Computed values

Task: estimate the EV93 result for intermetallic SrAgIn (P-62m).
Answer: calculated bandgap 0.00 eV

Q: What does HSE06 give for AlBNP (P3m1)?
A: The calculated bandgap is 2.06 eV.

Q: What does HSE06 give for the (001) surface of GaLiSi₂O₆ clinopyroxene (C2/c) (9.9 Å film)?
A: The calculated bandgap is 4.05 eV.

Q: What does r²SCAN0 give for CaMgSn₂O₆ (calcium magnesium tin oxide) (R3)?
A: The calculated bandgap is 5.68 eV.

Task: estimate the HSE06 result for the (11-20) surface of VTi₃C₂Sb₂ (P3m1) (8.0 Å film).
Answer: calculated bandgap 0.00 eV

Q: What does HSE06 give for Al₂Ga₂PSbAs₂ (Pm)?
A: The calculated bandgap is 1.16 eV.

Q: What does HSE06 give for the (001) surface of TlO4Br (Pnma) (3.8 Å film)?
A: The calculated bandgap is 5.23 eV.

Task: estimate the PBEsol result for YMn₃Ga₄O₁₂ (yttrium manganese gallium oxide) (Im-3) (remark: not the ground state).
Answer: calculated bandgap 1.98 eV

Task: estimate the HSE06 result for a (10-10) film of Mg2Eu (about 11 Å thick).
Answer: calculated bandgap 0.00 eV

Q: What does r²SCAN+rVV10 give for the (100) surface of KLiCrO4 (I-4) (13.8 Å film)?
A: The calculated bandgap is 3.22 eV.

Task: estimate the HSE12s+SOC result for the (010) surface of HfTi₂N₂ (hafnium titanium nitride) (Immm) (4.1 Å film).
Answer: calculated bandgap 0.00 eV

Task: estimate the B3LYP result for Bi₄Se₄TeS (C2/m).
Answer: calculated bandgap 1.24 eV

Q: What does HSEsol give for SnGeSe₂Te₂ (P1)?
A: The calculated bandgap is 0.99 eV.

Task: estimate the HISS result for the (001) surface of IrCo (I41/amd) (7.4 Å film).
Answer: calculated bandgap 0.00 eV

Task: estimate the HSEsol result for the (100) surface of BaAg2Al2 (P4/nmm) (9.2 Å film).
Answer: calculated bandgap 0.00 eV

Task: estimate the MN12-SX result for Cd₄ZnSe₂S₃ (C2).
Answer: calculated bandgap 1.83 eV